crystal & symmetry & theory & result \\
\hline
C$_{3}$H$_{6}$O$_{2}$ & P2$_{1}$/c & r2SCAN+rVV10 shifted to the HSE06 gap & refractive index n at 35° from [100] (λ = 589 nm) 1.48; refractive index (589 nm, 34° from c) 1.57; refractive index n$_{b}$ at 589 nm 1.61 \\
Be$_{2}$MgCs$_{2}$S$_{4}$ & C2/m & r2SCAN shifted to the HSE06 gap & refractive index at 589 nm nearly normal to the ab plane 2.13; refractive index n$_{b}$ at 589 nm 2.14; refractive index n at 7° from [100] (λ = 589 nm) 2.15 \\
Ag2MnGeS4 & Pna21 & r2SCAN shifted to the HSE06 gap & n (E ∥ a, λ = 589 nm) 2.61; refractive index n$_{b}$ at 589 nm 2.62; c-axis refractive index at 589 nm 2.65 \\
CuRb$_{3}$F$_{5}$ & P4/mbm & r2SCAN shifted to the HSE06 gap & refractive index at 589 nm (E ⊥ c) 1.45; c-axis refractive index at 589 nm 1.46 \\
SnBeNa$_{2}$Cl$_{6}$ & R3 & r2SCAN+rVV10 shifted to the HSE06 gap & refractive index at 589 nm (E ⊥ c) 1.82; c-axis refractive index at 589 nm 1.76 \\
monoclinic europous iodide & - & r2SCAN+rVV10 shifted to the HSE06 gap & refractive index (589 nm, 27° from c) 2.01; refractive index n at 35° from [100] (λ = 589 nm) 2.02; refractive index n$_{b}$ at 589 nm 2.04 \\
CuCaCs$_{2}$Br$_{5}$ & Cmc2$_{1}$ & r2SCAN+rVV10 shifted to the HSE06 gap & n (E ∥ a, λ = 589 nm) 1.79; refractive index n$_{b}$ at 589 nm 1.77; c-axis refractive index at 589 nm 1.76 \\
C6H14CuO8 & P21/c & r2SCAN+rVV10 shifted to the HSE06 gap & refractive index n$_{b}$ at 589 nm 1.53; refractive index at 589 nm nearly normal to the ab plane 1.55; refractive index n at 6° from [100] (λ = 589 nm) 1.62 \\